Al<sub>5</sub>N<sub>3</sub>As<sub>2</sub> in C2 by HSE06 hybrid DFT => conduction-band effective mass 0.29 m₀